compound  method  remark  result
reaction Al(N(CH3)2)2I* → Al(N(CH3)2)2* + I* on Al/Cu-terminated θ-CuAl2(101)  harmonic transition-state theory on optB88-vdW//rev-vdW-DF2  the same calculation in rev-vdW-DF2 missed its lab check on barriers  log10 of the forward rate coefficient in s⁻¹ at 200 °C 7.1; log10 of the forward rate coefficient in s⁻¹ at 300 °C 8.1; log10 of the forward rate coefficient in s⁻¹ at 400 °C 8.9; log₁₀(k_−1/s⁻¹), reverse step, per site with θ = 1 for each reacting adsorbate, T = 300 °C 10.3; log10 of the reactive sticking coefficient at 300 °C 0.0
the reaction SiI3* → SiI2* + I* on Si-terminated hexagonal MoSi2(10-11)  harmonic transition-state theory on rev-vdW-DF2  this method missed its lab check on barriers; the surface itself rearranges; an adsorbate has partly split; further bonds break past the saddle  log10 of the forward rate coefficient in s⁻¹ at 200 °C 12.3; log10 of the forward rate coefficient in s⁻¹ at 300 °C 12.4; log10 of the forward rate coefficient in s⁻¹ at 400 °C 12.4